First-principles data

According to rVV10, a two-dimensional crystal of Hf2SSe3 in Pmn21, #31 (2-layer slab) (remark: doubtful) has an electron affinity χ of 5.13 eV. At the DFT-PBEsol level, a neutral Ga interstitial in InGaNAs in Pmm2 (32-atom cell, from the pure elements) shows a defect formation energy of 0.94 eV. At the DFT-r2SCAN level, a copper-for-titanium substitution (Cu(Ti)) in B2 RuTi in Pm-3m, #221 (on 1 of 16 sublattice sites) shows a D(E) averaged from about 0.4 eV below to about 0.4 eV above E_F of 0.347 states/eV per atom. At the MACE-MPA-0 (machine-learned potential) level, Ge4Ni2TiV in I4/mmm, #139 shows a second-order elastic constant C44 of 39.26 GPa, a Γ-point frequency of the computational cell's topmost phonon branch of 287.3 cm⁻¹, a ν_VRH of 0.396, a longitudinal sound velocity v_l (polycrystalline) of 5.080 km s⁻¹, a speed of sound (shear waves, polycrystal) of 2.105 km s⁻¹ and a Debye temperature Θ_D from the average sound velocity of 296.1 K. According to DFT-PBEsol, LiRuO3 in R-3c has an atomic volume of 9.5 Å^3/atom. According to DFT-r2SCAN, a beryllium-for-copper substitution (Be(Cu)) (4-fold site) in paramelaconite (Cu4O3) (12.5% Be doping) has a c-axis length of 9.766 angstrom, an avg. dopant–NN distance (4 neighbors) of 1.835 angstrom and a volumetric strain based on volume per atom of -3.464 %. According to DFT-PBEsol, a lead-for-europium substitution (Pb(Eu)) in EuKO3Pd in C2/m, #12 (on 1 of 6 sublattice sites) has a calculated energy separation between the highest filled and lowest empty states of 0.000 eV. According to TASK, a lead-for-bismuth substitution (Pb(Bi)) in Bi2ILaO4 in P4/mmm, #123 (on 1 of 8 sublattice sites) has a calculated widest band gap in the vicinity of the Fermi level of 2.517 eV and a calculated energy separation between the highest filled and lowest empty states of 0.000 eV. According to DFT-r2SCAN, the (100) surface of NbRu5 in Cmmm (7.6 Å film) (remark: doubtful: the average over energy may be far from the value at the Fermi level itself, and can even change the other way) has a D(E) averaged from about 0.2 eV below to about 0.2 eV above E_F of 1.338 states/eV per atom. According to DFT-HSE06, CrKLiO4(100) surface in I-4, #82 (d_slab = 5.5 Å) has a mean NN distance of 1.807 angstrom, a film thickness (nucleus to nucleus) of 3.762 angstrom and a shortest interatomic distance d_min of 1.617 angstrom. According to DFT-HSE06, a tin-for-gallium substitution (Sn(Ga)) (next to 2 As and 2 P) in As2Ga3P in C222, #21 (16.7% Sn doping) has a calculated widest band gap in the vicinity of the Fermi level of 1.003 eV and a calculated energy separation between the highest filled and lowest empty states of 0.000 eV. At the TM level, CoMoNi(11-20) surface in P3m1, #156 (d_slab = 5.2 Å) shows a net spin moment of 0.53 μB per atom. At the DFT-PBEsol level, a rubidium-for-cesium substitution (Rb(Cs)) (site 2 of 2) in Cs2GeSe4 in C2/m, #12 (on 1 of 12 sublattice sites) shows a calculated widest band gap in the vicinity of the Fermi level of 1.512 eV and a calculated energy separation between the highest filled and lowest empty states of 1.512 eV. According to HISS, a film, in (110) orientation, of BeSb2Sn (about 11 Å thick, orientation given in the ordered crystal's axes, with arsenic in place of the outermost antimony) has an electron affinity χ of 4.59 eV. According to DFT-HSE06, the (11-20) surface of La6Co2Pd in P-31m (10.4 Å film) has a D(E) averaged from about 0.2 eV below to about 0.2 eV above E_F of 0.732 states/eV per atom. At the r²SCAN+D3(BJ)-ATM level, a neutral nitrogen vacancy defect (Va(N)) (next to 2 Ti and 4 Zr) in N5Ti2VZr2 in I4mm, #107 (supercell size: 50 atoms, reference: pure elements) shows a defect formation energy of 3.08 eV.